formula, symmetry, functional, calculated band gap [eV], experimental value
AlPO4, I-4, GW (G0W0 from PBE), 8.97, AlPO4 (phase not stated): optical gap = 8.1 eV